First-principles data

MACE-MPA-0 (machine-learned potential) gives an arsenic atom occupying a tin lattice site (As_{Sn}) (next to 4 Sn) in ordered Si0.5Sn0.5 [R3m] (sublattice concentration 1/16) a substitutional energy of -0.32 eV.

PBEsol gives an isolated sheet of Sb2S3 an electron affinity of 4.76 eV.